Calculated properties

C8H16I4O4U in P2_1/c was studied in r²SCAN+rVV10, where its mean U Bader volume equals 20.5 Å3, its mean H Bader volume equals 6.7 Å3, its mean C Bader volume equals 7.6 Å3, its mean O Bader volume equals 12.7 Å3 and its mean I Bader volume equals 52.9 Å3.
Fe5O(PO4)3 in P21/m was studied in r²SCAN+U shifted to the HSE06 gap, where its principal refractive index at 589 nm (axis inclined 12° to c) equals 1.80, its refractive index n at 11° from [010] (λ = 589 nm) equals 1.83 and its refractive index for 589 nm light polarised at an angle of 3° to the a-axis equals 1.91.
Within r²SCAN, CuAgAuZn2 in Cmcm is found to have a ρλ along the worst axis of 12.3 ×10⁻¹⁶ Ω m².
Within r²SCAN+U+rVV10, VMn5Cl12 in C2/m is found to have a mean Mn Bader volume of 11.2 Å3, a mean V Bader volume of 11.3 Å3 and a mean Cl Bader volume of 28.3 Å3.